With PBEsol, we obtain for Cd5SSe4 (space group #160) a harmonic mean of the directional hole effective masses of 0.154 mₑ, a Hill shear modulus of 15.76 GPa, a VRH Young's modulus of 43.09 GPa, a C11 of 79.96 GPa and a C12 of 43.21 GPa.
Calculations on BaMoS4 (space group #88) with PBEsol yield a harmonic mean of the directional hole effective masses of 1.070 mₑ.
Calculations on CaCo2Se4 (space group #227) with PBEsol yield a harmonic mean of the directional hole effective masses of 1.776 mₑ, a Hill shear modulus of 14.30 GPa, a VRH Young's modulus of 40.52 GPa, a C11 of 87.50 GPa and a C12 of 77.54 GPa.
Calculations on WMo3Se8 (space group Pmm2) (+0.75% biaxial strain in the (010) plane) with optB88-vdW yield a harmonic mean of the directional hole effective masses of 0.924 mₑ, an energy difference ΔE with respect to the unstrained lattice of 1.529 meV atom⁻¹ and an average in-plane stress (tensile positive) of 1.506 GPa.
Calculations on GaBN2 (space group #160) with mBJ yield a harmonic mean of the directional hole effective masses of 0.665 mₑ.
With PBE, we obtain for SnZn3O4 (space group P3m1) (remark: doubtful: the gap is so narrow that the bands may be inverted) a harmonic mean of the directional hole effective masses of 0.613 mₑ.
Calculations on CsNaF2 (space group #166) with LDA yield a harmonic mean of the directional hole effective masses of 1.786 mₑ.
With AM05, we obtain for CdSb2 (space group #33) a harmonic mean of the directional hole effective masses of 0.347 mₑ.